Simulation summary

Calculations on the reaction Si-CH3 + NH3 → Si-NH2 + CH4 of one molecule with one Si-CH3 bond in amorphous SiC:H dielectric whose H atomic fraction is 42% (represented by Si₄₀C₄₄H₆₀) (at one 1.87 Å bond picked for a low transition state, with the attacked Si bonded to 1 H and 3 C, and the leaving C to 3 H and 1 Si at angles of 107°, 112° and 114° to the bond, in the product) with r²SCAN+rVV10 (remark: the glass is a bond-switching model) yield a Bader charge on Si at the site of attack of 2.80 e and an AIM charge on the nitrogen atom from the reactant molecule of -1.61 e.